Simulation summary

HSEsol gives monoclinic VAgLi<sub>2</sub>S<sub>3</sub>Se (space group #8) a median energy of the optical transitions of 5.816 eV.
r²SCAN gives orthorhombic Ga<sub>6</sub>InP<sub>7</sub> (space group #44) a lattice constant a of 3.895 Å, a lattice constant b of 27.32 Å and a lattice constant c of 5.517 Å.